Simulation summary

B2 YAg was studied in RPBE + Boltzmann transport with electron-phonon scattering (remark: the same calculation in r2SCAN missed its lab check on Hall coefficients for a constant mean free path), where its ordinary weak-field Hall coefficient at 295 K (negative if electron-like) equals 1.83 ×10⁻¹⁰ m³/C and its phonon-limited Hall mobility at 295 K equals 11 cm²/(V s).

Within transition-state theory on r2SCAN+rVV10, the etch step *PH + HI(g) → I (on 1 P) + *PH-H (HI splitting its H-I bond) on InP(100)-(2×2), ending in P dimers with one H each (1.39 nm² surface cell) (remark: not checked against measurements; a lower path may exist) is found to have a log10 of the rate of crossing the barrier in s⁻¹ (from the gas at 1 Torr, per free site, 25 °C) of -8.7, a log10 of the rate of crossing the barrier in s⁻¹ (from the gas at 1 Torr, per free site, 250 °C) of -3.8, a log10 of the rate of crossing the barrier in s⁻¹ (from the gas at 1 Torr, per free site, 600 °C) of -1.2, a log10 of the rate constant of crossing the barrier in s⁻¹ (from the adsorbed state, 25 °C) of -4.2, a log10 of the rate constant of crossing the barrier in s⁻¹ (from the adsorbed state, 250 °C) of 3.1 and a log10 of the rate constant of crossing the barrier in s⁻¹ (from the adsorbed state, 600 °C) of 7.0.

Within r2SCAN+rVV10, the reaction Hf(NMe2)4 → C8H23HfN4* + H* (by C-H scission; Hf(NMe2)4 = tetrakis(dimethylamido)hafnium) at a full inhibitor layer of 2,2,6,6-tetramethyl-3,5-heptanedione (enol) (bound by Hthd → C11H19O2* + ½ H2; 1.9 per nm²), less one molecule per cell, on bare (0001) face of ruthenium (1.57 nm² supercell) is found to have a reacting C-H distance at the transition state of 1.60 Å, a reacting H-Ru distance at the transition state of 1.76 Å and a reacting C-Ru distance at the transition state of 2.44 Å.

Within B2GP-PLYP-D3(BJ)//ωB97X-D3(BJ), gaseous Ru(PH3) (name: (phosphine)ruthenium) (remark: not checked against measurements; a species has a lower, rearranged form) is found to have a vertical ionization energy of 6.46 eV, an adiabatic ionization energy of 6.26 eV and a vertical electron affinity of 0.51 eV.